| compound | system | theory | remark | result |
|---|---|---|---|---|
| zinc-blende ZnS(110) with 1 H2S per top Zn (⅓ dissociated into SH and H) | surface S atom (bonded to H and Zn; accepting an H bond from N, donating an H bond to S; level with the adsorbate-free surface's top heavy atom) beside reacted SiMe3(NMe2) (turned into C5H16NSi (with H from the slab, with no bond to the surface)), adsorbate coverage of 0.82 per nm² | r²SCAN ΔSCF on r²SCAN+rVV10 geometries | its lab check passed, but had no case like this; the surface is metastable, as it has a lower form; other products may be lower | S 2p3/2 BE (vs. E_vac of the adsorbate-free surface, one-point calibration to experiment) 166.57 eV; S 2p3/2 binding energy shift relative to the substrate peak 0.21 eV; S 2p3/2 XPS shift due to initial-state effects, measured from the substrate's own peak -0.44 eV; final-state (screening) contribution to the S 2p3/2 binding energy shift from the substrate line 0.65 eV |
| Si(001) with an overlayer of SiO2 (model 3) | added S atom (bonded to 1 H at 1.34 Å and 1 Si at 2.15 Å with an angle of 92°; 0.5 Å into the amorphous SiO2 from the interface) at a Si dangling bond (backed by three Si, a centre of the Pb family) with added SH (charge 0; 0.3 Å into the amorphous SiO2 from the interface) in a stack | r²SCAN ΔSCF on HSE06 geometries | atoms' shifts narrowly missed their lab check; one small model of the interface | Si-VBM-referenced S 2p3/2 binding energy Eb with single-line calibration to experiment 162.14 eV |
| GaN(10-10) slab with each top Ga terminated by a single NH2 and each top N by a single H | S atom (in SH; bonded to H, and to Ga of the surface; accepting 2 H bonds from N, donating an H bond to N) of the adsorbed product of the step NH2* + H2S → SH* + NH3, adsorbate coverage of 1.01 per nm² | HSE06 ΔSCF on r²SCAN+rVV10 geometries | its lab check passed, but had no case like this; the product may have lower forms | S 2p3/2 BE (vs. E_vac of the adsorbate-free surface, one-point calibration to experiment) 166.18 eV |
| Al2SiO5/GaN(0001) interface | added S atom (bonded to 3 Ga at 2.23 to 2.25 Å; 0.6 Å into the GaN from the interface at the N face (000-1) of GaN) at an N dangling bond (backed by three Ga) with S in place of the N (charge 0; 0.6 Å into the GaN from the interface at the N face (000-1) of GaN) in a stack | PBEsol ΔSCF on HSE06 geometries | atoms' shifts narrowly missed their lab check; one small model of the interface | sulfur 2p3/2 core-electron binding energy (ref. GaN VBM, single-line experimental calibration) 160.82 eV |
| fluorinated (-111) surface of monoclinic HfO2 with 18.3 F atoms per nm² | S atom (bonded to H and C, and to Hf of the surface) of intact adsorbed MeSH, adsorbate coverage of 0.76 per nm² | r²SCAN ΔSCF on r²SCAN+rVV10 geometries | its lab check passed, but had no case like this; the surface is metastable, as it has a lower form; a bond of the surface opens | S 2p3/2 BE (vs. E_vac of the adsorbate-free surface, one-point calibration to experiment) 170.04 eV |